| Formula | Symmetry | Method | Bulk modulus [GPa] |
|---|---|---|---|
| Y6Ga2N | Fm-3m | DFT-PBEsol | 67 |
| YInOS2 | P4/nmm | MACE-MPA-0 (machine-learned potential) | 73 |